First-principles data

crystal	system	theory	remark	mean electrostatic potential at the upper layer's atoms minus the lower's [mV]
two-layer PtSe$_{2}$ with antiparallel alignment and atomic planes ordered AbC AcB from bottom to top	under a vertical pressure of 1 GPa, sites lettered from the bottom, anions in capitals	rev-vdW-DF2 with spin-orbit coupling	not checked against measurements	87.6
2L InSe in the parallel AbbA BccB structure	at +4% biaxial strain, sites lettered from the bottom, anions in capitals	HSE06 on r²SCAN+rVV10 geometries	not checked against measurements	29.7
α-In$_{2}$Se$_{3}$ homobilayer in the AcBbA BcCaB configuration with both tetrahedrally coordinated sides at the interface	at -1% biaxial strain, sites lettered from the bottom, anions in capitals	HSE06 on r²SCAN+rVV10 geometries	not checked against measurements; a layer's own planes slip at some shifts, so it may keep its form only by symmetry	-2.8
two-layer SnS$_{2}$ with antiparallel alignment and atomic planes ordered AbC AcB from bottom to top	under a vertical pressure of 2 GPa, sites lettered from the bottom, anions in capitals	rev-vdW-DF2 with spin-orbit coupling	not checked against measurements	41.2
AcBbA BcCaB-stacked bilayer Ga$_{2}$Se$_{3}$ (α-In$_{2}$Se$_{3}$ structure) with the tetrahedral sides facing each other	sites lettered from the bottom, anions in capitals	HSE06 on r²SCAN+rVV10 geometries	not checked against measurements	-14.5
parallel-stacked BN bilayer with the top-layer anions directly above the bottom-layer cations	under a vertical pressure of 2 GPa, sites lettered from the bottom, anions in capitals	rev-vdW-DF2 with spin-orbit coupling	not checked against measurements	187.5
two-layer HfSe$_{2}$ with antiparallel alignment and atomic planes ordered AbC AcB from bottom to top	at -4% biaxial strain, sites lettered from the bottom, anions in capitals	HSE06 on r²SCAN+rVV10 geometries	not checked against measurements	63.0
two-layer SnSe$_{2}$ with antiparallel alignment and atomic planes ordered AbC AcB from bottom to top	under a vertical pressure of 4 GPa, sites lettered from the bottom, anions in capitals	HSE06 on r²SCAN+rVV10 geometries	not checked against measurements	49.3
2L GaSe in the parallel AbbA BccB structure	sites lettered from the bottom, anions in capitals	HSE06 on r²SCAN+rVV10 geometries	not checked against measurements	-15.9